According to r2SCAN meta-GGA, Cl substituting for C in Ti6CSb2 [P-62m] (1 in 6) has a unit-cell edge length a of 7.010 Å, a cell length c of 3.453 Å, a mean dopant–neighbour distance over the 9 closest atoms of 2.536 Å and a relative variation of the volume per atom of 1.092 %.